Calculated properties

With LDA, we obtain for the neutral copper interstitial (Cu_i) in Cd4Zn3Te7 (space group Imm2, No. 44) (supercell size: 28 atoms) (remark: doubtful: the moment doesn't fit the electron count, so bands are partly filled on this k-mesh) a total spin magnetic moment of the cell of 0.698 μB and a maximum spin magnetic moment on a single atom of 0.154 μB.
With rev-vdW-DF2, we obtain for a sheet of MgCdI4 (space group P2/m) (1 layer) an ionization potential of 6.5 eV.
With GGA-PBEsol, we obtain for In3Ga2P2As3 (space group Cm, No. 8) a speed of sound (shear waves, polycrystal) of 2.576 km/s and a Θ_D (elastic) of 293.1 K.
With r²SCAN+D3(BJ), we obtain for P substituting for Se (next to 1 Bi and 2 Sb) in Bi3Sb3Se2Te7 (space group Cm) (1 in 6) a cell length a of 22.14 Å, a b of 4.256 Å, a c-axis length of 10.63 Å, a ⟨d⟩ from the doped site to its 3 NNs of 2.665 Å and a relative change in mean atomic volume of -1.291 %.
Calculations on MnFe3B4 (space group Pc, No. 7) with GGA-PBEsol yield a density of states within about 0.4 eV of the Fermi energy of 0.596 states/eV per atom, a spin polarization around the Fermi energy of -44.30 %, a maximum spin magnetic moment on a single atom of 1.817 μB and a ΔH_mix relative to MnB (I41/amd) and FeB (I41/amd) of -8.835 meV per atom.
With GGA-PBEsol, we obtain for a phosphorus dopant on an oxygen site (PO) (site 2 of 3) in Cs3HSe2O8 phase III (doped with 12.5% phosphorus) a theoretical gap between the highest occupied and lowest unoccupied levels of 0.847 eV.
With OFR2, we obtain for the (001) surface of MgV2O6 (space group C2/c) (10.8 Å film) (remark: doubtful: it includes the strain energy of another functional's geometry) a γ_surf of 0.9 J m-2.
Calculations on Sc3Zr (space group P63/mmc, No. 194) with LDA yield a theoretical E_gap of 0.0 eV.
With LDA, we obtain for a bismuth dopant on a selenium site (BiSe) (site 4 of 4) in Cd2SeTe (space group Cm, No. 8) (sublattice concentration 1/8) (remark: doubtful: the moment doesn't fit the electron count, so bands are partly filled on this k-mesh) a total spin magnetic moment of the cell of 0.879 μB and a maximum spin magnetic moment on a single atom of 0.164 μB.
Calculations on Sc substituting for Ge in Gd2GeO5 (space group P21/c) (1 in 4) with GGA-PBEsol yield a cell length a of 9.316 Å, a b of 7.085 Å, a c-axis length of 6.781 Å, a ⟨d⟩ from the doped site to its 4 NNs of 1.971 Å and a relative change in mean atomic volume of 3.584 %.
Calculations on Li2BaSrBi2 (space group C2/m, No. 12) with LDA yield an atomic volume of 29 Å³ per atom.
With PBEsol+DMFT, we obtain for a molybdenum dopant on an aluminum site (MoAl) in ZnAl2O4 spinel (sublattice concentration 1/8) a largest paramagnetic-state d-shell local moment at long times of 2.800 μB and a max. d-shell μ_inst of 2.958 μB.
With r²SCAN+SOC, we obtain for BaSr8Ca4 (100) (space group I4/m, No. 87) (7.4 Å thick film) a density of states within about 0.2 eV of the Fermi energy of 1.285 states/eV per atom.
With HSE, we obtain for a slab cut parallel to the (111) plane of V (approx. thickness 8 Å, Ta instead of the outermost V) a density of states within about 0.2 eV of the Fermi energy of 1.137 states/eV per atom.
Calculations on K2In2IBr5 (space group P1, No. 1) with HSE yield an atomic volume of 39 Å³ per atom.
With GGA-PBEsol, we obtain for a slab cut parallel to the (010) plane of Ba3IrO6 (thickness t ≈ 12 Å (ordered-cell indices), S substitution at the outermost O sites) a net spin moment of 0.2 Bohr magnetons per atom.